We ran HSE on a regular Si-Si bond with added H and NH2 near the interface of nitrided SiO2 on Si(001) (d_int = 1.2 Å (in Si, from interface #1)) (remark: one site in one model; a lower structure may be missing; not checked against measurements) and found that its passivation reaction energy (negative if exothermic) exchanging atoms with H2 molecules and N2 molecules (Fermi level at mid-gap of Si) is -0.86 eV and its passivation reaction energy (negative if exothermic) from NH3 (Fermi level at mid-gap of Si) is 0.25 eV.